Relaxed structures from a DFT study of interstitial H near the interface of amorphous Al2O3 on monolayer MoS2

They can include metastable forms and reference structures, such as a clean host or a free molecule. Learned potentials proposed many of the starting structures, and made any amorphous part.

A periodic cell (Al60H9Mo16O94S32, charge -1), relaxed in HSE06+D3(BJ):
211
Lattice="12.6898 0 0 0 10.9897 0 0 0 19.6064" pbc="T T T"
S 3.593 1.708 1.54
S 6.745 1.706 1.533
S 9.876 1.732 1.48
S 1.999 4.457 1.548
S 5.164 4.46 1.537
S 8.325 4.462 1.518
S 11.519 4.46 1.515
S 0.413 7.212 1.54
S 3.593 7.202 1.541
S 6.751 7.208 1.55
S 0.429 1.74 1.555
S 9.919 7.221 1.554
S 1.995 9.938 1.585
S 5.176 9.944 1.556
S 8.353 9.937 1.565
S 11.489 9.919 1.58
Mo 11.491 0.833 2.944
Mo 9.918 3.547 3.044
Mo 2.003 0.81 3.079
Mo 5.17 0.796 3.081
Mo 8.336 0.801 3.065
Mo 3.585 3.538 3.079
Mo 6.751 3.539 3.07
Mo 0.409 3.557 3.08
Mo 2.008 6.28 3.072
Mo 5.168 6.282 3.085
Mo 8.332 6.271 3.072
Mo 11.515 6.274 3.061
Mo 0.379 9.002 3.128
Mo 3.595 9.017 3.091
Mo 6.763 9.031 3.096
Mo 9.939 9.017 3.146
S 0.359 1.684 4.583
S 3.586 1.71 4.61
S 6.76 1.713 4.612
S 9.957 1.69 4.564
S 5.17 4.447 4.616
S 8.343 4.435 4.607
S 1.998 4.455 4.619
S 11.499 4.459 4.583
S 0.419 7.153 4.616
S 3.584 7.188 4.627
S 6.759 7.191 4.625
S 9.921 7.152 4.616
S 1.997 9.951 4.593
S 5.173 9.953 4.624
S 8.331 9.972 4.635
S 11.52 9.712 4.87
H 11.529 8.61 5.704
H 2.023 10.682 6.601
H 8.395 6.94 6.784
H 8.929 1.607 6.93
H 3.211 2.305 7.335
O 11.417 3.486 7.319
O 2.256 2.625 7.394
O 2.242 10.909 7.516
O 8.55 6.885 7.735
O 9.38 1.551 7.773
O 4.745 2.06 7.811
O 11.674 6.52 7.751
O 10.575 9.109 7.761
O 12.318 0.637 7.86
O 0.74 8.874 7.913
O 6.675 4.584 8.03
Al 11.134 1.984 8.051
O 3.91 4.827 8.076
O 1.103 5.331 8.082
Al 12.046 4.814 8.18
Al 10.262 7.499 8.232
Al 1.296 1.337 8.27
Al 0.758 7.115 8.326
O 2.739 7.583 8.342
Al 12.011 9.875 8.288
Al 5.292 3.626 8.409
Al 2.281 4.091 8.426
O 4.582 9.926 8.43
Al 2.486 9.374 8.491
Al 7.146 6.096 8.625
O 5.642 7.164 8.593
Al 5.206 0.63 8.7
Al 3.991 6.442 8.766
O 6.867 1.101 9.156
O 0.516 2.765 9.257
Al 8.615 1.431 9.41
Al 5.529 8.755 9.37
O 2.307 1.114 9.717
O 10.708 1.934 9.796
O 11.605 4.723 9.904
O 10.135 7.157 9.927
O 0.232 7.284 10.033
O 2.723 3.815 10.111
O 12.055 9.946 10.075
O 9.34 0.002 10.177
O 5.311 3.427 10.207
O 7.612 6.211 10.331
O 6.881 9.362 10.262
O 2.152 9.662 10.258
O 4.868 0.573 10.501
O 3.755 6.183 10.527
Al 1.716 2.505 10.641
O 8.055 2.582 10.652
Al 11.842 3.069 10.679
Al 11.096 0.28 10.799
Al 11.55 6.301 10.757
Al 3.143 0.156 10.942
Al 6.25 1.942 10.854
O 4.639 8.603 10.882
Al 0.576 8.817 10.928
Al 4.061 4.484 11.114
Al 8.226 10.078 11.121
Al 8.976 7.119 11.338
O 12.518 1.21 11.39
Al 3.436 7.572 11.631
Al 5.634 9.976 11.736
O 0.598 3.322 11.83
Al 6.873 5.618 11.802
O 9.194 8.812 11.845
O 7.068 0.185 12.002
O 2.595 1.689 12.125
Al 8.879 3.123 12.075
O 10.615 3.444 12.052
O 10.251 6.157 12.106
O 1.774 7.922 12.133
O 5.353 4.991 12.312
O 12.584 5.709 12.272
O 12.079 8.44 12.353
O 3.916 10.378 12.412
O 10.595 10.825 12.512
O 5.895 2.294 12.616
O 2.92 4.394 12.63
O 7.741 4.317 12.677
O 7.781 6.79 12.757
Al 0.715 1.63 12.873
Al 1.041 4.468 13.11
Al 10.983 4.881 13.085
Al 0.473 7.172 13.139
Al 10.572 9.125 13.052
O 8.827 1.806 13.208
O 6.224 9.037 13.16
O 4.034 7.155 13.303
Al 7.099 1.256 13.61
Al 3.211 2.724 13.614
O 1.377 0.066 13.683
Al 10.331 1.07 13.706
Al 6.107 3.818 13.691
Al 3.117 10.846 13.842
Al 3.434 5.608 13.995
O 12.007 1.572 14.092
O 1.492 2.88 14.135
Al 8.159 5.698 14.096
O 1.599 5.902 14.131
Al 4.928 8.43 14.142
O 12.216 4.356 14.319
O 9.672 4.749 14.303
O 4.358 3.886 14.481
O 9.47 8.653 14.465
O 3.726 1.3 14.636
O 12.11 7.153 14.67
Al 7.511 9.156 14.742
O 6.889 2.616 14.813
O 6.597 5.245 14.792
O 6.967 10.91 14.786
O 3.671 9.524 14.892
O 11.707 9.766 14.881
Al 0.266 10.963 15.04
O 9.794 0.452 15.214
Al 12.611 2.837 15.395
O 6.045 8.267 15.471
Al 0.068 5.648 15.676
O 8.516 6.542 15.699
Al 10.162 7.134 15.749
O 3.686 5.886 15.779
Al 9.931 4.347 16.037
Al 12.561 8.39 15.973
Al 10.049 9.811 16.011
O 1.184 9.621 16.071
O 0.535 1.284 16.225
O 10.826 2.823 16.246
Al 4.429 4.344 16.254
Al 4.098 1.435 16.384
O 11.029 5.675 16.396
O 8.264 9.633 16.409
O 0.697 4.121 16.484
Al 2.895 9.535 16.47
Al 7.085 0.025 16.628
Al 7.038 2.752 16.575
Al 7.12 5.501 16.571
O 0.989 7.007 16.609
Al 9.87 1.4 16.688
O 10.92 8.361 16.748
O 3.376 3.007 16.791
O 8.356 4.124 16.771
O 5.751 1.315 16.853
O 5.927 4.089 17.03
O 8.174 1.44 17.131
Al 2.669 6.624 17.072
O 3.023 0.2 17.166
Al 5.595 8.083 17.159
O 3.66 8.151 17.272
O 10.589 10.984 17.467
Al 2.002 3.816 17.608
O 6.346 6.654 17.625
Al 1.382 0.792 17.662
O 5.973 9.781 17.677
H 11.356 10.827 18.046
O 2.702 5.279 18.136
H 5.547 10.169 18.445
O 1.559 2.356 18.535
O 0.372 10.739 18.564
H 0.628 10.246 19.343
H 1.09 2.344 19.394

A periodic cell (Al120H17Mo32O188S64, charge +1), relaxed in HSE06+D3(BJ):
421
Lattice="12.6898 10.9897 0 -12.6898 10.9897 0 0 0 19.6064" pbc="T T T"
S 0.379 7.204 1.541
S 0.378 18.193 1.543
S 0.351 1.729 1.619
S -4.385 4.457 1.555
S -1.205 4.458 1.557
S 1.953 4.455 1.58
S 5.13 4.456 1.558
S -5.97 7.201 1.56
S -2.805 7.213 1.554
S 3.557 7.195 1.554
S 6.717 7.202 1.565
S -10.713 9.944 1.573
S -7.548 9.948 1.555
S 1.98 9.944 1.569
S 5.142 9.947 1.559
S -4.385 9.951 1.557
S -1.238 9.954 1.567
S 8.303 9.951 1.565
S 11.45 9.955 1.578
S -9.137 12.704 1.557
S -5.971 12.702 1.554
S -2.8 12.702 1.562
S 0.355 12.718 1.614
S 3.556 12.704 1.556
S 6.721 12.702 1.557
S 9.892 12.701 1.569
S -4.388 15.449 1.556
S -1.205 15.449 1.555
S 1.955 15.444 1.578
S 5.133 15.444 1.556
S -2.808 18.203 1.56
S 3.558 18.183 1.552
Mo 3.548 3.541 3.103
Mo -2.796 3.553 3.097
Mo 0.369 3.562 3.13
Mo -4.384 6.287 3.092
Mo -1.21 6.297 3.081
Mo 1.964 6.295 3.092
Mo 5.132 6.28 3.102
Mo -9.125 9.02 3.093
Mo -5.965 9.036 3.098
Mo -2.805 9.041 3.104
Mo 0.36 9.032 3.082
Mo 3.563 9.022 3.095
Mo 6.722 9.035 3.104
Mo 9.882 9.04 3.111
Mo -10.723 11.792 3.096
Mo -7.555 11.783 3.092
Mo -4.39 11.783 3.094
Mo -1.221 11.779 3.109
Mo 1.968 11.791 3.093
Mo 5.136 11.783 3.094
Mo 8.3 11.785 3.1
Mo 11.467 11.781 3.12
Mo -5.973 14.531 3.098
Mo -2.797 14.542 3.094
Mo 0.37 14.55 3.127
Mo 3.549 14.53 3.102
Mo 6.719 14.532 3.098
Mo -4.387 17.275 3.098
Mo -1.209 17.284 3.083
Mo 1.966 17.282 3.091
Mo 5.135 17.27 3.099
Mo 0.361 20.018 3.088
S 5.133 4.45 4.641
S -4.384 4.459 4.637
S -1.222 4.493 4.629
S 1.969 4.477 4.647
S -5.967 7.202 4.635
S -2.793 7.205 4.626
S 0.374 7.209 4.623
S 3.548 7.198 4.639
S 6.718 7.2 4.641
S -10.731 9.935 4.589
S -1.21 9.946 4.638
S 1.954 9.936 4.589
S 11.48 9.944 4.646
S -7.552 9.952 4.633
S -4.387 9.956 4.642
S 5.134 9.954 4.637
S 8.299 9.958 4.648
S -9.134 12.693 4.625
S -5.973 12.698 4.635
S -2.807 12.708 4.627
S 0.376 12.7 4.644
S 3.555 12.694 4.625
S 6.715 12.702 4.638
S 9.881 12.714 4.634
S -4.385 15.443 4.637
S 5.135 15.441 4.64
S -1.221 15.478 4.626
S 1.97 15.463 4.646
S -2.794 18.19 4.631
S 0.377 18.192 4.624
S 3.552 18.186 4.636
S 0.378 1.714 4.65
H -10.663 10.597 6.576
H 2.002 10.626 6.588
H -4.314 6.947 6.778
H -4.292 17.838 6.781
H -3.611 12.919 7.06
H 9.232 13.074 7.123
H -9.427 13.32 7.333
H 3.233 13.315 7.317
O -1.292 14.515 7.342
O 2.289 2.63 7.362
O -1.293 3.513 7.357
O 2.268 13.616 7.36
O -10.386 10.865 7.463
O 2.299 10.891 7.467
O -1.016 6.583 7.7
O -4.146 6.882 7.725
O -2.11 9.144 7.671
O -1.037 17.581 7.683
O -4.149 17.858 7.736
O -0.292 0.615 7.845
O -0.317 11.636 7.841
O -7.951 13.022 7.783
O 4.739 13.026 7.779
O 0.765 19.841 7.82
O 0.774 8.89 7.868
O 10.491 9.192 7.901
O -3.208 12.633 7.88
O 9.565 12.622 7.901
O -6.03 15.546 8.04
O 6.648 15.555 8.022
O 3.884 4.79 8.114
Al -0.668 4.899 8.122
O 1.091 5.334 8.062
O 3.863 15.77 8.12
Al -0.654 15.879 8.13
O 1.093 16.335 8.064
Al 1.405 1.301 8.214
Al -2.434 7.554 8.2
Al -0.666 9.874 8.229
Al 1.366 12.296 8.228
Al -1.414 13.027 8.177
Al -1.309 2.062 8.266
Al 0.788 7.141 8.304
O 2.747 7.568 8.32
Al 0.849 18.119 8.325
Al -2.46 18.406 8.252
O 2.758 18.556 8.338
Al -0.538 20.883 8.28
O -8.124 9.881 8.448
O 4.579 9.889 8.429
Al -7.419 14.585 8.417
Al 5.264 14.589 8.409
Al 2.24 4.068 8.456
Al -10.072 9.373 8.491
Al 2.529 9.368 8.478
H 9.89 9.729 8.462
Al 2.208 15.026 8.489
Al -5.544 6.072 8.619
O -7.052 7.135 8.594
O 5.634 7.133 8.6
Al -7.508 11.602 8.708
Al 5.178 11.598 8.686
Al -5.571 17.055 8.652
Al 3.975 6.417 8.777
Al 3.991 17.388 8.782
O -5.842 12.067 9.129
O 6.855 12.054 9.101
O 0.473 2.696 9.18
O 0.53 13.774 9.197
Al -7.132 8.719 9.39
Al 5.542 8.73 9.378
Al -4.124 12.393 9.405
Al 8.57 12.363 9.374
O -10.29 12.09 9.658
O 2.377 12.092 9.669
O -1.098 4.83 9.857
O -2.566 7.22 9.902
O -1.788 12.93 9.935
O -1.096 15.842 9.858
O -2.564 18.212 9.942
O -1.773 1.894 10.019
O 0.259 7.307 10.004
O -0.635 9.91 10.012
O 9.383 10.915 10.016
O 0.263 18.304 10.001
O -0.613 20.879 10.026
O 2.608 3.75 10.146
O 6.923 9.326 10.239
O 2.187 9.649 10.241
O -10.502 9.65 10.23
O -3.303 11.038 10.175
O -7.438 14.358 10.202
O 5.285 14.362 10.199
O 2.651 14.737 10.168
O -5.071 6.196 10.32
O -5.778 9.355 10.252
O -5.064 17.191 10.339
O 3.715 6.151 10.526
O -7.805 11.523 10.509
O 4.892 11.524 10.498
O 3.735 17.136 10.533
Al 1.609 2.357 10.642
O 8.073 13.518 10.628
O -4.65 13.568 10.636
Al -0.923 3.309 10.724
Al 1.626 13.364 10.657
Al -0.888 14.28 10.68
Al -1.141 6.414 10.756
Al -1.44 11.285 10.811
Al 11.329 11.277 10.846
Al -1.118 17.397 10.794
O -8.015 8.56 10.9
O 4.673 8.562 10.895
Al 0.603 8.842 10.905
Al 3.154 11.132 10.947
Al -6.459 12.909 10.867
Al 6.239 12.898 10.851
Al 0.643 19.815 10.933
Al -9.537 11.143 10.964
Al 3.995 4.436 11.104
Al -4.427 10.105 11.097
Al 8.27 10.085 11.079
Al 4.022 15.42 11.113
Al -3.73 7.153 11.326
O 0.262 0.879 11.393
O 0.18 11.94 11.375
Al -3.732 18.139 11.376
Al 3.442 7.55 11.635
Al 3.468 18.523 11.65
Al -7.033 9.957 11.748
Al 5.659 9.954 11.74
O 0.499 3.224 11.83
Al -5.828 5.611 11.789
O 0.515 14.247 11.833
Al -5.836 16.605 11.804
O -3.494 8.84 11.853
O 9.213 8.842 11.866
O -2.129 3.558 12.042
O -5.607 11.173 11.993
O 7.106 11.16 11.971
O -2.115 14.538 12.019
O -2.423 6.244 12.104
O 1.784 7.925 12.128
O -10.044 12.665 12.137
O 2.633 12.655 12.144
Al -3.827 14.116 12.062
Al 8.857 14.109 12.061
O -2.414 17.229 12.13
O 1.804 18.905 12.131
O -0.102 5.689 12.238
O -0.089 16.691 12.245
O 5.334 4.959 12.278
O -0.609 8.412 12.305
O 5.345 15.947 12.286
O -0.589 19.406 12.311
O -8.758 10.349 12.422
O 3.94 10.354 12.416
O -2.014 10.836 12.49
O 10.659 10.847 12.465
O 2.889 4.373 12.628
O -6.787 13.27 12.622
O 5.922 13.26 12.609
O 2.901 15.363 12.64
O -4.958 4.312 12.666
O -4.926 6.794 12.74
O -4.959 15.309 12.679
O 7.764 6.794 12.76
Al 0.805 1.54 12.921
Al 0.773 12.537 12.911
Al -2.095 9.122 13.036
Al 1.02 4.426 13.086
Al -1.723 4.962 13.099
Al 0.486 7.158 13.116
Al 1.031 15.42 13.095
Al -1.719 15.924 13.1
Al 0.504 18.145 13.134
Al -2.07 20.121 13.065
O -6.457 9.029 13.18
O 6.233 9.027 13.172
O -3.836 12.795 13.193
O 8.855 12.792 13.194
O 4.033 7.13 13.311
O 4.046 18.114 13.325
Al -5.574 12.242 13.612
Al 7.12 12.238 13.605
Al -9.459 13.7 13.61
Al 3.22 13.697 13.616
Al -2.342 12.041 13.698
Al 10.351 12.048 13.695
Al -6.583 14.8 13.682
Al 6.115 14.798 13.677
O -11.239 11.028 13.792
O 1.43 11.028 13.775
Al -9.507 10.833 13.874
Al 3.166 10.836 13.857
Al 3.407 5.591 14
Al 3.42 16.573 14.009
O -0.66 1.548 14.057
O 1.5 2.857 14.124
Al -4.557 5.731 14.102
O 1.58 5.875 14.118
Al 4.929 8.408 14.146
O -0.668 12.548 14.072
O 1.495 13.849 14.129
Al -4.554 16.698 14.109
O 1.591 16.87 14.124
Al -7.75 8.404 14.159
O -0.487 4.345 14.294
O -3.029 4.812 14.304
O -0.48 15.341 14.301
O -3.027 15.775 14.306
O 4.358 3.884 14.468
O -3.204 8.647 14.46
O 9.488 8.641 14.465
O 4.367 14.863 14.472
O -0.576 7.14 14.641
O 3.759 12.287 14.65
O -0.567 18.131 14.646
Al -5.174 9.149 14.745
Al 7.505 9.143 14.736
O -8.92 12.292 14.652
O -5.713 10.908 14.787
O 6.978 10.904 14.777
O -5.787 13.606 14.811
O 6.909 13.602 14.804
O -6.112 16.233 14.796
O 6.584 16.232 14.792
O -0.958 20.728 14.829
O -9.004 9.498 14.923
O 3.678 9.503 14.91
O -0.959 9.745 14.869
Al -12.411 10.936 15.08
Al 0.279 10.942 15.084
O -2.886 11.42 15.198
O 9.809 11.412 15.189
Al -0.083 2.829 15.37
Al -0.081 13.818 15.378
O -6.633 8.248 15.484
O 6.047 8.248 15.474
Al 0.075 5.64 15.649
O -4.201 6.566 15.711
Al -2.542 7.128 15.745
Al 0.074 16.628 15.659
O -4.197 17.545 15.709
Al -2.544 18.119 15.744
O 3.659 5.856 15.795
O 3.664 16.838 15.803
Al -2.757 4.349 16.022
Al -0.129 8.37 15.96
Al -2.636 9.796 16.004
Al 10.042 9.793 16.003
Al -2.758 15.337 16.032
Al -0.126 19.353 15.962
O 0.509 1.284 16.238
O -1.871 2.814 16.199
Al 4.449 4.33 16.232
O 1.164 9.622 16.166
O 0.521 12.277 16.241
O -1.867 13.808 16.219
Al 4.455 15.312 16.235
O 1.158 20.607 16.158
O -1.657 5.673 16.384
O -4.418 9.627 16.411
O 8.264 9.623 16.405
Al -8.582 12.426 16.402
Al 4.106 12.423 16.398
O -1.66 16.667 16.385
O 0.696 4.11 16.459
Al -9.8 9.524 16.49
Al 2.894 9.526 16.483
O 0.698 15.101 16.466
Al -5.57 5.503 16.579
O 0.988 6.999 16.589
Al -5.595 11.011 16.626
Al 7.089 11.01 16.618
Al -5.64 13.74 16.573
Al 7.054 13.74 16.566
Al -5.574 16.492 16.582
O 0.989 17.986 16.597
O -1.765 8.35 16.742
Al -2.814 12.381 16.665
Al 9.876 12.379 16.655
O -1.762 19.346 16.735
O 3.382 3.013 16.804
O -4.325 4.128 16.767
O 3.385 13.999 16.807
O -4.329 15.119 16.773
O -6.928 12.301 16.87
O 5.763 12.301 16.86
O -6.757 15.072 17.036
O 5.94 15.069 17.035
Al 2.657 6.614 17.086
O -4.503 12.428 17.124
O 8.188 12.423 17.114
Al 2.661 17.598 17.093
Al -7.093 8.075 17.169
Al 5.592 8.075 17.161
O -9.672 11.19 17.18
O 3.026 11.187 17.183
O -9.035 8.138 17.295
O 3.656 8.14 17.288
O 10.597 10.978 17.446
O -2.091 10.982 17.457
Al 1.995 3.826 17.594
O -6.351 6.643 17.65
O 6.34 6.649 17.647
Al 1.997 14.811 17.6
O -6.711 9.777 17.679
O 5.975 9.779 17.671
Al -11.315 11.787 17.664
Al 1.381 11.779 17.666
H -1.323 10.848 18.036
H 11.362 10.838 18.031
O 2.637 5.293 18.183
O 2.637 16.278 18.191
H -7.198 10.203 18.388
H 5.481 10.207 18.372
O 1.549 2.369 18.544
O 1.553 13.352 18.546
O -12.34 10.828 18.65
O 0.356 10.833 18.666
H 0.624 10.059 19.154
H 0.636 21.099 19.208
H 1.017 2.379 19.355
H 1.024 13.359 19.359
